DFT results

When a Zn atom (neighbours O at 1.86, 1.88 and 1.89 Å; nearest metal Ga at 2.94 Å; 3.48 Å from the defect) at interstitial H (charge +1; as a hydroxyl; nearest metals Ga at 2.4 Å, In at 2.7 Å, Ga at 2.8 Å, Zn at 2.9 Å and In at 3.5 Å) in low-density amorphous InGaZnO4 (5.53 g/cm³) is calculated with r2SCAN (remark: such values missed their lab check; a learned potential made the glass), the quadrupole coupling C_Q of ⁶⁷Zn is 55.6 MHz and the field-gradient asymmetry η is 0.19.